An O atom (of a hydroxyl; neighbours Zn at 2.04 Å (which has 4 O), Zn at 2.09 Å (5 O), In at 2.15 Å (6 O); H at 0.987 Å; 0.99 Å from the defect) at interstitial H (charge +1; as a hydroxyl; nearest metals Zn at 2.4 Å, Zn at 2.5 Å, Zn at 2.6 Å, In at 2.7 Å and Zn at 2.9 Å) in amorphous InGaZnO4 was studied in r²SCAN with a full core hole (remark: such values missed their lab check; a learned potential made the glass; includes a lasting rearrangement of the glass), where its ΔE_onset (O K-edge XAS, relative to the same atom without the defect) equals 1.88 eV and its centre-of-gravity shift of the O K-edge absorption spectrum with respect to the same atom in the defect-free cell equals 0.90 eV.

A Si atom (in a molecule with no bond to the surface; bonded to N and 3 C) of intact adsorbed SiMe3(NMe2) on amorphous SiO2 bearing 4.1 OH groups per square nanometer (surface concentration Γ = 0.69 nm⁻²) was studied in r²SCAN ΔSCF on r²SCAN+rVV10 geometries (remark: its lab check passed, but had no case like this; one small patch, and a learned potential made the glass; the surface is metastable, as it has a lower form), where its Si 2p3/2 binding energy (referenced to the vacuum level of the adsorbate-free surface, calibrated to one measured line) equals 105.99 eV, its Si 2p3/2 BE shift from the substrate signal equals -2.87 eV, its initial-state component of the Si 2p3/2 binding energy shift with respect to the substrate line equals -2.49 eV and its core-hole screening contribution to the Si 2p3/2 BE shift relative to the substrate signal equals -0.38 eV.